Simulation summary

| Compound | System | Theory | Remark | Result |
|---|---|---|---|---|
| film of hexagonal ZnO (11-20) on hexagonal Na3As (0001) | - | r2SCAN+rVV10 | - | ideal work of separation 1.04 J/m^2; shortest distance across the interface 2.16 angstrom; interface dipole 1.93 eV |
| interface of GaAs0.3125P0.6875 with Al0.9375Ga0.0625P, (001) orientation, at the in-plane lattice constant of AlP | - | HSE06+SOC | - | conduction band discontinuity ΔE_c (positive if higher in the second layer) -0.566 eV; valence band discontinuity ΔE_v (positive if higher in the first layer) 0.815 eV; calculated energy gap of the first layer 1.997 eV; calculated energy gap of the second layer 2.246 eV |
| NiAs contact to CdTe (001) | - | DFT (r2SCAN) | - | interfacial energy 0.85 J/m^2 |
| film of orthorhombic RuSb2 (010) on cubic KCl (100) | - | r2SCAN+rVV10 | - | ideal work of separation 0.22 J/m^2; shortest distance across the interface 3.85 angstrom; interface dipole 0.39 eV |
| largely disordered Al3Be on top of amorphous ZrO2, with 7 interfacial O atoms per nm² | - | DFT (r2SCAN) | a learned potential made the glass; this method failed its lab check | gate electrode EWF 3.608 eV |
| interface of AlSb with Al0.6875Ga0.3125Sb, (001) orientation, at the in-plane lattice constant of InAs | - | HSE06+SOC | - | conduction band discontinuity ΔE_c (positive if higher in the second layer) 0.024 eV; valence band discontinuity ΔE_v (positive if higher in the first layer) -0.145 eV; calculated energy gap of the first layer 1.419 eV; calculated energy gap of the second layer 1.298 eV |
| P-3m1 Sb2Te(0001) on I-42d CuInTe2(110) | - | r2SCAN+rVV10 | - | shortest distance across the interface 2.70 angstrom; interface dipole -0.25 eV |
| YH2 contact to β-Ga2O3 (-201) | - | DFT (r2SCAN) | - | interfacial energy -3.87 J/m^2 |
| Ni in place of Ti at the interface of C54-TiSi2(311) on Si(111) | 1.3×10¹⁴ per cm² | hybrid DFT (HSE06) | another sort of site lies lower; an idealized interface; the same calculation in r2SCAN failed its lab check | electron barrier change due to interface doping, Φ_Bn(doped) − Φ_Bn(clean) 0.03 eV |
| largely disordered AlZr on top of amorphous ZrO2 | - | DFT (r2SCAN) | a learned potential made the glass; this method failed its lab check | gate electrode EWF 3.700 eV |
| tetragonal Fe2B (211) deposited on cubic Si (110) | - | r2SCAN+rVV10 with HSE06 band edges | this method failed a lab check: a barrier's change between two metals on one substrate | electron Schottky barrier 0.49 eV; hole Schottky barrier 0.62 eV |
| W impurity in HCP Co at T = 400 K | - | DFT (r2SCAN) | - | Gibbs energy of GB segregation -0.083 eV; ΔE_seg (deepest site) -0.182 eV; solute relaxation volume 4.614 Å^3 |